DFT results

* Pd3Rh [Pm-3m, No. 221], neutral Pd_Rh, supercell size: 32 atoms, chemical potential limit: Pd-rich: DFT-HSE06 (remark: doubtful: it includes the strain energy of another functional's geometry) formation energy -0.1 eV
* AgBaSbSr [F-43m, No. 216], neutral Ag_Sr, 32-atom cell, chemical potentials of the pure elements: BEEF-vdW (remark: doubtful: it includes the strain energy of another functional's geometry) formation energy 2.1 eV
* MgNiPdSc [F-43m, No. 216], neutral V_Ni, 32-atom cell, chemical potentials of the pure elements: DFT-HSE06 (remark: doubtful: it includes the strain energy of another functional's geometry) formation energy 0.7 eV
* Ag7Cu [I4/mmm], neutral Cu-on-Ag antisite (next to 8 Ag and 4 Cu), 32-atom cell, Ag-rich: DFT-PBEsol formation energy -0.1 eV
* AgAu4Nb [P4/mmm, No. 123], neutral V_Au (next to 8 Au and 4 Nb), 24-atom cell, chemical potentials of the pure elements: SCAN (remark: doubtful: it includes the strain energy of another functional's geometry) formation energy 1.8 eV
* AlCuPdRh [F-43m, No. 216], neutral V_Rh, 32-atom cell, chemical potentials of the pure elements: N12 formation energy 1.7 eV
* MoRhZr2 [Fm-3m, No. 225], neutral Mo_Zr, 32-atom cell, chemical potentials of the pure elements: DFT (LDA) (remark: doubtful: it includes the strain energy of another functional's geometry) formation energy 1.0 eV
* CdMg3S8Zn4 [Cm, No. 8], neutral V_S (site 8 of 8), 32-atom cell, chemical potentials of the pure elements: DFT-HSE06 (remark: doubtful: it includes the strain energy of another functional's geometry) formation energy 3.3 eV
* Mg3O8Sn2Zn [Imm2, No. 44], neutral V_O (next to 3 Mg and 1 Sn), 28-atom cell, chemical potentials of the pure elements: DFT-PBEsol formation energy 4.7 eV
* Cs2NaVF6 [R-3m], neutral Cs vacancy (site 1 of 2), 40-atom cell, from the pure elements: DFT-PBEsol formation energy 2.5 eV
* CuPd4Sn [C2/m, No. 12], neutral V_Pd (next to 2 Cu, 7 Pd and 3 Sn), 36-atom cell, chemical potentials of the pure elements: DFT-PBEsol formation energy 1.1 eV
* Br6NaRb2Rh [P-3m1, No. 164], neutral F_i, 30-atom cell, chemical potentials of the pure elements: SCAN+rVV10 (remark: doubtful: it includes the strain energy of another functional's geometry) formation energy -1.0 eV
* Ga2Mg2Pt3 [R-3m, No. 166], neutral Pt_Mg, 28-atom cell, chemical potentials of the pure elements: DFT-r2SCAN formation energy 1.4 eV
* BaLi2Sb2Sr [P-3m1, No. 164], neutral Sr_Ba, 24-atom cell, chemical potentials of the pure elements: DFT-r2SCAN formation energy 0.2 eV
* CdI4S8Sb6 [P-1, No. 2], neutral Cd_I (3-fold site), 38-atom cell, chemical potentials of the pure elements: r2SCAN+D3(BJ) (remark: doubtful: it includes the strain energy of another functional's geometry) formation energy 2.5 eV
* As3SbY4 [Cmmm, No. 65], neutral V_Y (next to 5 As and 1 Sb), 32-atom cell, chemical potentials of the pure elements: rMS-RPBEl (remark: doubtful: it includes the strain energy of another functional's geometry) formation energy 5.9 eV
* Hf6In2Pd [P-62m, No. 189], neutral Hf_In, 27-atom cell, chemical potentials of the pure elements: vdW-DF3-opt2 (remark: doubtful: it includes the strain energy of another functional's geometry) formation energy 0.5 eV
* InMg2Pd9 [P4/mmm, No. 123], neutral In_Pd (site 4 of 4), 24-atom cell, chemical potentials of the pure elements: DFT (LDA) (remark: doubtful: it includes the strain energy of another functional's geometry) formation energy -1.2 eV
* MgO7Si2Zr [C2, No. 5], neutral Cu_i, 33-atom cell, chemical potentials of the pure elements: DFT-PBEsol formation energy 4.4 eV
* CdCs2S2 [Ibam, No. 72], neutral V_Cd, 50-atom cell, chemical potentials of the pure elements: r2SCAN+D4 formation energy 4.0 eV
* Cu3MoSe4 [P-43m, No. 215], neutral V_Se, 32-atom cell, chemical potentials of the pure elements: vdW-DF3-opt1 (remark: doubtful: it includes the strain energy of another functional's geometry) formation energy 2.8 eV
* BGe3Ta5 [P6_3/mcm, No. 193], neutral V_Ta (17-fold site), 36-atom cell, chemical potentials of the pure elements: r2SCAN+D3(BJ) formation energy 2.4 eV
* C5Ta3Ti2 [R-3m, No. 166], neutral V_C (next to 3 Ta and 3 Ti), 40-atom cell, chemical potentials of the pure elements: PET-MAD-S 1.6 (machine-learned potential) formation energy 1.1 eV
* K2N6NiO12Sr [Fm-3, No. 202], neutral Sr_K, 44-atom cell, chemical potentials of the pure elements: DFT-PBEsol formation energy -1.2 eV